DFT (PBE) predicts that CsAu (F4̄3m) has a crystal density of 3.90 g/cm^3, an energy relative to competing phases of 96 meV per atom and a crystal binding energy relative to isolated atoms of 2.11 eV/atom. In experiments on CsAu (CsCl type, Pm-3m), the density is 7.065 g/cm³.
HSE06 hybrid DFT predicts that brownmillerite-type Ca₂Al₂O₅ has an E_form of -3.13 eV/atom. In the lab, Ca2Al2O5 (amorphous) shows a formation enthalpy of -695 kcal/mol (298 K, glass).
r2SCAN meta-GGA predicts that Nb₂V₃Ir (P6₃/mmc) has a mean atomic volume of 15.2 Å³/atom.
PBE0 gives RbTl4F5 (C2) a mean atomic volume of 32.7 Å³/atom.
r2SCAN meta-GGA gives WMn₂Co₄Ga (P4/mmm) an E_form of -0.17 eV/atom.
r2SCAN meta-GGA predicts that LaRe₄P₁₂ (Im3̄) has a net spin moment of 0.27 μ_B/atom.
r2SCAN meta-GGA predicts that YIrH₆ (R3̄m) has a bulk modulus K of 85 GPa.
r2SCAN meta-GGA gives K4Al6O11 (R3) a crystal density of 3.30 g/cm^3 and a crystal binding energy relative to isolated atoms of 5.54 eV/atom.
r²SCAN linear response, mean field predicts that TaCoP (Pnma) (transition: Curie) has a mean-field Curie temperature from linear-response theory of 414 K.
r2SCAN meta-GGA gives Ta₃Sn (Pm3̄n) a shear modulus of 38 GPa and a Young's modulus of 106 GPa.
r2SCAN meta-GGA predicts that AgMn₂FeSe₄ (P4̄2m) has a ferromagnetic stabilization energy relative to the lowest competing magnetic order of -386 meV per magnetic atom.
r2SCAN meta-GGA predicts that Dy2MgGe2 (P4/mbm) has a mean atomic volume of 22.1 Å³/atom.
r²SCAN+U gives HgMn₃O₆ (P2/m) a max. atomic moment of 3.42 μ_B, a magnetisation μ_0M of 0.00 T, an abs(P(E_F)) of 0.0 % and a ferromagnetic stabilization energy relative to the lowest competing magnetic order of -10 meV per magnetic atom.
r²SCAN+U predicts that NiAu₂GeO₄ (P2/m) has a mean atomic volume of 11.9 Å³/atom.
r²SCAN+U gives Sm₂FeMoO₆ (P2₁/c) (remark: 4f moments left out) a net spin moment of 0.20 μ_B/atom.
PET-OMat, harmonic (on a structure that the potential relaxed and DFT didn't) gives MnNiAs (P4/nmm) (element: Ni) a lowest Γ-point optical phonon frequency from a machine-learned potential (negative if imaginary) of 93 cm^-1, an ω_max(Γ) (MLIP, no LO-TO splitting) of 268 cm^-1, a lowest cell-doubling zone-boundary phonon frequency (MLIP, imaginary modes shown as negative) of 38 cm^-1, a largest imaginary phonon frequency from a machine-learning potential (given as negative, 0 if none) of 0 cm^-1, an upper limit of the phonon spectrum predicted by an ML potential of 289 cm^-1 and an average phonon frequency from a machine-learning interatomic potential of 167 cm^-1.
rev-vdW-DF2 gives SiS2 (P41212) an E_form of -0.60 eV/atom. In the lab, SiS2 (Ibam) shows a formation enthalpy of -250.6 kJ/mol (298 K).
r²SCAN+rVV10 predicts that Zr₂SbSe₅I (C2/m) has a crystal density of 5.34 g/cm^3, an energy relative to competing phases of 27 meV per atom and a crystal binding energy relative to isolated atoms of 4.44 eV/atom.
PBE0 gives Ca₂ThF₈ (I4/mmm) a mean atomic volume of 15.6 Å³/atom.
HSE06 hybrid DFT predicts that CsPb₂ReO₆ (P2₁/m) has a theoretical smallest direct gap of 2.64 eV.
HSE06 hybrid DFT gives Be₃H₄ClF (P1) a net spin moment of 0.00 μ_B/atom.
r²SCAN+rVV10 gives hexagonal ZnIn₂S₄ (P3m1) an E_form of -0.76 eV/atom.
r2SCAN meta-GGA gives Co4NiIr (P-6) a crystal density of 11.84 g/cm^3, an energy relative to competing phases of 3 meV per atom, a crystal binding energy relative to isolated atoms of 5.13 eV/atom and a N(E_F) of 0.75 per eV per atom.
PBE0 gives CaSiF₆ (Fm3̄m) a theoretical smallest direct gap of 10.45 eV, a crystal density of 2.46 g/cm^3 and an energy relative to competing phases of -68 meV per atom. Experiment gives CaSiF6 (phase not stated) a density of 2.662 g/cm³ (290.7 K).